Computed values

Compound	Symmetry	Case	Theory	Remark	Result
ZnMg<sub>2</sub>O<sub>3</sub>	P-3m1	point defect Au<sub>Zn</sub>, 1/4 substitution	HSE06 hybrid DFT	-	calculated HOMO-LUMO energy gap ΔE<sub>HL</sub> 1.870 eV; total spin moment m<sub>s</sub> of the cell 1 μ_B; largest local spin magnetic moment μ<sub>spin</sub> 0.532 μ_B
SrF<sub>2</sub>	-	film with its surfaces parallel to the (110) planes, ≈8 Å thick, Sr → Ba substitution at the outermost Sr sites	HSE06@PBE	-	calculated minimum vertical band gap 7.296 eV
Zr<sub>2</sub>Hf<sub>2</sub>Si<sub>4</sub>Se<sub>3</sub>S	Cm	point defect Ni<sub>Si</sub>, 1/16 substitution	DFT (PBE)	doubtful	substitution energy 1.18 eV
HfTa2C3	P-3m1	(10-10) surface, 5.5 Å film	r2SCAN meta-GGA	-	calculated band gap 0.00 eV